Calculated properties

compound	theory	remark	decadic logarithm of k∞ in s⁻¹ at a temperature of 200 °C	decadic logarithm of k∞ in s⁻¹ at a temperature of 300 °C	decadic logarithm of k∞ in s⁻¹ at a temperature of 400 °C
gas-phase reaction SnCl3(NHiPr) → SnCl3(NH2) + propene	transition-state theory on PBE0-D3(BJ)	not checked against measurements	-15.6	-10.5	-6.9
the gas-phase reaction SnH3F → SnH2 + HF	transition-state theory on r²SCAN-D4//PBE0-D3(BJ)	not checked against measurements	-7.9	-4.1	-1.4